Calculated properties

Q: What does r2SCAN+D3(BJ)-ATM give for an Ag dopant on an In site (5-fold site) in ordered BaMg₂In₁.₅Ga₀.₅ (C222) (1-in-9 replacement)?
A: The near-Fermi-level density of states (DOS, window half-width ≈ 0.4 eV) is 0.554 states/eV per atom.

Task: estimate the r2SCAN result for AlWO₄ (Cmmm).
Answer: near-Fermi-level density of states (DOS, window half-width ≈ 0.4 eV) 0.163 states/eV per atom

Q: What does HSE06+D3(BJ) give for Cl substituting for S in 2H-TaS2 (P63/mmc) (1 in 16) (remark: doubtful: the cells may differ in a second way, such as a distortion that only some of them made, so their differences needn't come from the stated change)?
A: The near-Fermi-level density of states (DOS, window half-width ≈ 0.4 eV) is 0.351 states/eV per atom.

Q: What does HSE06 give for a Ni dopant on an Au site in AgAuHf (P4/nmm) (1-in-8 replacement)?
A: The near-Fermi-level density of states (DOS, window half-width ≈ 0.4 eV) is 0.348 states/eV per atom.

Q: What does HSE06 give for an Ir dopant on a Ru site in Pt₂RuNb (P4/mmm) (1-in-8 replacement)?
A: The near-Fermi-level density of states (DOS, window half-width ≈ 0.4 eV) is 0.448 states/eV per atom.

Task: estimate the LDA result for Ga₄PdPt₃Y₂ (P4̄m2).
Answer: near-Fermi-level density of states (DOS, window half-width ≈ 0.4 eV) 0.561 states/eV per atom

Task: estimate the HSE03 result for a neutral N interstitial in Mg8In (I4/mmm) (27-atom cell).
Answer: near-Fermi-level density of states (DOS, window half-width ≈ 0.4 eV) 0.369 states/eV per atom

Task: estimate the PBEsol result for a neutral S-on-Au antisite defect in AlCu₂AuS₄ (I4̄2m) (calculated in a cell of 32 atoms).
Answer: near-Fermi-level density of states (DOS, window half-width ≈ 0.4 eV) 0.574 states/eV per atom

Task: estimate the HSE06 result for a neutral La-on-Ga antisite defect in SnGa₂La₅ (I4/mcm) (calculated in a cell of 32 atoms).
Answer: near-Fermi-level density of states (DOS, window half-width ≈ 0.4 eV) 0.744 states/eV per atom

Task: estimate the r2SCAN+SOC result for a P dopant on a N site (site 1 of 3) in Hf₆CN₅ (R3̄) (1-in-20 replacement).
Answer: near-Fermi-level density of states (DOS, window half-width ≈ 0.4 eV) 0.210 states/eV per atom

Task: estimate the r2SCAN result for Mo₃Si₅C₈ (R3m).
Answer: near-Fermi-level density of states (DOS, window half-width ≈ 0.4 eV) 0.338 states/eV per atom

Q: What does r2SCAN+SOC give for a neutral Ge-on-Ir antisite (site 3 of 3) in Sr2Ir4GeSb3 (P-4m2) (30-atom cell)?
A: The near-Fermi-level density of states (DOS, window half-width ≈ 0.4 eV) is 0.487 states/eV per atom.

Q: What does HSE06 give for a Zn dopant on a Mg site in Sc₆Mg₂CO (Fm3̄m) (1-in-6 replacement)?
A: The near-Fermi-level density of states (DOS, window half-width ≈ 0.4 eV) is 0.515 states/eV per atom.

Q: What does mBEEF give for Ni₂PdSi₂ (P4/mbm)?
A: The near-Fermi-level density of states (DOS, window half-width ≈ 0.4 eV) is 0.161 states/eV per atom.

Q: What does HSE06 give for a Sc dopant on a Hf site (6-fold site) in IrHf₂ (Fd3̄m) (1-in-16 replacement)?
A: The near-Fermi-level density of states (DOS, window half-width ≈ 0.4 eV) is 0.689 states/eV per atom.

Task: estimate the r2SCAN result for Al₂Nb₅TiC₄ (P3m1).
Answer: near-Fermi-level density of states (DOS, window half-width ≈ 0.4 eV) 0.303 states/eV per atom

Task: estimate the r2SCAN result for CoZrGe (Pnma).
Answer: near-Fermi-level density of states (DOS, window half-width ≈ 0.4 eV) 0.672 states/eV per atom

Q: What does optB86b-vdW give for a Sb dopant on a Sc site in discandium carbide (P3̄m1) (1-in-18 replacement)?
A: The near-Fermi-level density of states (DOS, window half-width ≈ 0.4 eV) is 0.795 states/eV per atom.

Q: What does optPBE-vdW give for a Re dopant on a Pd site (site 2 of 2) in D022 InPd₃ (1-in-24 replacement)?
A: The near-Fermi-level density of states (DOS, window half-width ≈ 0.4 eV) is 0.592 states/eV per atom.

Q: What does LDA give for a Zn dopant on a Mo site in WC-type molybdenum mononitride (P6̄m2) (5.56% Zn substitution)?
A: The near-Fermi-level density of states (DOS, window half-width ≈ 0.4 eV) is 0.499 states/eV per atom.

Q: What does AM05 give for an Au dopant on a Pt site (site 1 of 3) in Al₃Pt₄La₂Si (P4̄m2) (1-in-16 replacement)?
A: The near-Fermi-level density of states (DOS, window half-width ≈ 0.4 eV) is 0.602 states/eV per atom.

Q: What does PBEsol+SOC give for a Ti dopant on an Yb site in C15 Co₂Yb (12.5% Ti substitution) (remark: 4f moments left out)?
A: The near-Fermi-level density of states (DOS, window half-width ≈ 0.4 eV) is 1.287 states/eV per atom, the net magnetic moment of the simulation cell (spin only) is 11.2 μ_B, the maximum atom-resolved spin moment is 0.901 μ_B and the magnitude of the largest atomic orbital magnetic moment is 0.079 μ_B.

Task: estimate the PBEsol result for NiAgPd2In (Cm).
Answer: near-Fermi-level density of states (DOS, window half-width ≈ 0.4 eV) 0.962 states/eV per atom, spin polarization near the Fermi level -44.41 % and maximum atom-resolved spin moment 0.744 μ_B

Task: estimate the PBEsol result for a Pd dopant on a Fe site (15-fold site) in xifengite (Fe₅Si₃) (1-in-20 replacement).
Answer: near-Fermi-level density of states (DOS, window half-width ≈ 0.4 eV) 0.847 states/eV per atom, spin polarization near the Fermi level -36.44 %, net magnetic moment of the simulation cell (spin only) 27.72 μ_B and maximum atom-resolved spin moment 1.795 μ_B

Q: What does PBEsol give for Ir₃Ru (P6̄m2)?
A: The near-Fermi-level density of states (DOS, window half-width ≈ 0.4 eV) is 1.006 states/eV per atom.

Task: estimate the r2SCAN+SOC result for a Zr dopant on a Nb site in NbTa₂CN₂ (P3m1) (1-in-4 replacement).
Answer: near-Fermi-level density of states (DOS, window half-width ≈ 0.4 eV) 0.431 states/eV per atom

Q: What does HSE06 give for the neutral W vacancy (site 2 of 2) in AlMo₃W₂N₆ (P3m1) (calculated in a cell of 48 atoms)?
A: The near-Fermi-level density of states (DOS, window half-width ≈ 0.4 eV) is 0.399 states/eV per atom.

Q: What does PBEsol give for a Sc dopant on a Nb site in Nb₃Te₄ (P6₃/m) (5.56% Sc substitution)?
A: The near-Fermi-level density of states (DOS, window half-width ≈ 0.4 eV) is 0.445 states/eV per atom.

Task: estimate the optPBE-vdW result for a neutral Te vacancy (site 1 of 5) in PtSeTe (P3m1) (45-atom cell).
Answer: near-Fermi-level density of states (DOS, window half-width ≈ 0.4 eV) 0.371 states/eV per atom

Q: What does LDA give for a Li dopant on a Cu site in CuCo₇Nb₃Ti (R3m) (1-in-4 replacement)?
A: The near-Fermi-level density of states (DOS, window half-width ≈ 0.4 eV) is 1.389 states/eV per atom.

Task: estimate the PBEsol result for a N dopant on a Ge site (site 3 of 6) in Sn₃Ge₃Si (Cm) (8.33% N substitution).
Answer: near-Fermi-level density of states (DOS, window half-width ≈ 0.4 eV) 0.169 states/eV per atom

Q: What does HSE06 give for copper(II) selenide (Cmcm)?
A: The near-Fermi-level density of states (DOS, window half-width ≈ 0.4 eV) is 0.296 states/eV per atom.